Calculated properties

Formula	Space group	System	Method	Remark	Result
sinoite (Si2N2O)	-	vacant nitrogen site neighboring fluorine incorporated on the oxygen sublattice, charge +1, spin 1/2, about C1 symmetry, nucleus: O with 2 Si at 1.60 to 1.64 Å, 3.82 Å from the atom with the most spin	r2SCAN on HSE06 geometries	this charge is never the stable one; in a test radical the isotropic part was over 25% off the all-electron value	¹⁷O isotropic hyperfine coupling constant -53.9 MHz; anisotropic ¹⁷O hyperfine coupling constant b (A∥ = a + 2b) -5.74 MHz
HfO2	#29	oxygen–hafnium divacancy, charge -1, spin 1/2, on the O site with 3 Hf at a mean 2.10 Å, about C1 symmetry, nucleus: O with 3 Hf at 2.03 to 2.14 Å, 2.72 Å from the atom with the most spin	r2SCAN on HSE06 geometries	this charge is never the stable one; the electron may be partly the host's own; in a test radical the isotropic part was over 25% off the all-electron value	¹⁷O isotropic hyperfine coupling constant -4.71 MHz; anisotropic ¹⁷O hyperfine coupling constant b (A∥ = a + 2b) -3.74 MHz
alpha-quartz SiO2	-	interstitial hydrogen atom neighboring tin incorporated on the silicon sublattice, charge 0, spin 1/2, about C1 symmetry, nucleus: O with 2 Si at 1.62 Å, 2.97 Å from the atom with the most spin	HSE06	-	¹⁷O isotropic hyperfine coupling constant -54.3 MHz; anisotropic ¹⁷O hyperfine coupling constant b (A∥ = a + 2b) -6.78 MHz; electric quadrupole interaction constant eQV_zz/h of O-17 -5.45 MHz; EFG asymmetry parameter η 0.28; site spin magnetisation (Voronoi-cell integration) 0.077 electrons; spin-up minus spin-down s occupation in the atom's PAW sphere 0.006 electrons
α-Al2O3	-	vacant aluminum site, charge +2, spin 3/2, about C1 symmetry, nucleus: O with 1 O at 1.48 Å and 2 Al at 2.07 to 2.08 Å, 2.71 Å from the atom with the most spin	r2SCAN on HSE06 geometries	a lower, rearranged state exists; the state is in doubt; in a test radical the isotropic part was over 25% off the all-electron value	¹⁷O isotropic hyperfine coupling constant -7.81 MHz; anisotropic ¹⁷O hyperfine coupling constant b (A∥ = a + 2b) -3.76 MHz
ordered Hf0.5Zr0.5O2	#7	silicon incorporated on the hafnium sublattice, polar orthorhombic phase, Hf and Zr in alternate (001) planes, charge -1, spin 1/2, about C1 symmetry, nucleus: O with 1 Si at 1.69 Å and 2 Zr at 2.09 to 2.27 Å, 1.69 Å from the atom with the most spin	HSE06	-	¹⁷O isotropic hyperfine coupling constant -36.3 MHz; anisotropic ¹⁷O hyperfine coupling constant b (A∥ = a + 2b) -6.49 MHz; electric quadrupole interaction constant eQV_zz/h of O-17 -3.41 MHz; EFG asymmetry parameter η 0.86; site spin magnetisation (Voronoi-cell integration) 0.040 electrons; spin-up minus spin-down s occupation in the atom's PAW sphere 0.004 electrons
rutile GeO2	#136	vacant germanium site, charge -3, spin 1/2, about C1 symmetry, nucleus: O with 2 Ge at 1.77 Å, 2.78 Å from the atom with the most spin	r2SCAN on HSE06 geometries	in a test radical the isotropic part was over 25% off the all-electron value	¹⁷O isotropic hyperfine coupling constant -9.45 MHz; anisotropic ¹⁷O hyperfine coupling constant b (A∥ = a + 2b) -5.82 MHz
InGaZnO4	#10	oxygen interstitial neighboring hafnium incorporated on the indium sublattice, Ga and Zn ordered in rows, charge +2, spin 1/2, on the In site with 6 O at a mean 2.19 Å, about Cs symmetry, nucleus: O with 1 O at 1.32 Å, 1 Ga at 2.22 Å and 1 Hf at 2.30 Å, part of the defect and with the most spin	HSE06	-	¹⁷O isotropic hyperfine coupling constant -44.5 MHz; anisotropic ¹⁷O hyperfine coupling constant b (A∥ = a + 2b) -91.3 MHz; site spin magnetisation (Voronoi-cell integration) 0.521 electrons; spin-up minus spin-down s occupation in the atom's PAW sphere 0.009 electrons; p-orbital spin population in the atom's PAW sphere 0.436 electrons
β-Ga2O3	C2/m	Fe on Ga's site, charge 0, spin 5/2, on the Ga site with 6 O at a mean 2.00 Å, about Cs symmetry, nucleus: O with 2 Ga at 1.83 to 1.95 Å and 1 Fe at 1.96 Å, 1.96 Å from the atom with the most spin, mean of 2 alike	r2SCAN on HSE06 geometries	in a test radical the isotropic part was over 25% off the all-electron value	¹⁷O isotropic hyperfine coupling constant -15.6 MHz; anisotropic ¹⁷O hyperfine coupling constant b (A∥ = a + 2b) -2.53 MHz